DFT results

BiInAu2Ba(100) surface [I-4m2, no. 119], film thickness 7.0 Å by HSE => work function 3.7 eV
ZnNiPdBa(11-20) surface [R3m, no. 160], film thickness 8.6 Å by HSE => work function 2.8 eV
HgCdTe2, point defect Ga_{Hg} in a sheet, 1/8 substitution by r²SCAN (remark: doubtful) => work function 4.4 eV
Ir3Cr(111) surface [Pm-3m, no. 221], film thickness 6.5 Å by HISS (remark: doubtful) => work function 4.9 eV
Fe5Rh [C2/m], (100) surface, 17.2 Å film by MGGAC => work function 3.8 eV
gamma-manganese dioxide(001) surface [C2/m, no. 12], film thickness 6.0 Å by GGA-PBEsol (remark: not the ground state; doubtful) => work function 6.6 eV; vs measured: MnO2 (β, P42/mnm): work function 5.38 eV (pyrolytic, high vacuum after heat treatment)
Al2GaNi4Y(10-10) surface [R-3m, no. 166], film thickness 3.5 Å by GGA-PBEsol => work function 3.7 eV
Nb2In5, (100) film, about 10 Å thick by HSE => work function 4.0 eV
Al2GaAuLa(100) surface [Imm2, no. 44], film thickness 4.3 Å by DFT-LDA => work function 4.3 eV
GaPd2La(10-10) surface [P6_3/mmc, no. 194], film thickness 11.4 Å by GGA-PBEsol => work function 3.4 eV
Ni6PdCo3(010) surface [P2_1/m, no. 11], film thickness 7.0 Å by N12 => work function 4.5 eV
Ti4GaC2Se [P-6m2], (11-20) surface, 7.8 Å film by HSE => work function 3.4 eV
Ga2NiRhSr(100) surface [I-4m2, no. 119], film thickness 8.2 Å by vdW-DF3-opt2 => work function 4.0 eV
ZrInTe [I4/mmm], (100) surface, 4.0 Å film by GGA-PBEsol => work function 4.2 eV
Al8Ru(001) surface [I4/mmm, no. 139], film thickness 7.8 Å by r²SCAN+SOC => work function 4.5 eV
CuPd2Mg(110) surface [Fm-3m, no. 225], film thickness 4.3 Å by GGA-PBEsol => work function 4.3 eV